According to ωB97X-D3(BJ), the product complex of the gas-phase ligand exchange Hf(N(CH3)2)3Cp + AlH3 → HfH(N(CH3)2)2Cp + AlH2(N(CH3)2) (in the singlet electronic state) has a Hf–N distance (bond broken in the reaction) of 2.36 angstrom, a Hf-N Mayer bond order (bond broken by the reaction) of 0.45, an Al–H distance (bond broken in the reaction) of 4.23 angstrom, an Al-H Mayer bond order (bond broken by the reaction) of 0.00, a Hf–H distance (bond formed in the reaction) of 1.87 angstrom and a Hf-H MBO (bond formed on reaction) of 0.97.